* CrB-type NiB (010) on top of tetragonal ZrO₂ (001): r²SCAN+rVV10 (remark: this method failed a lab check: work of separation) work of separation 0.655 J/m²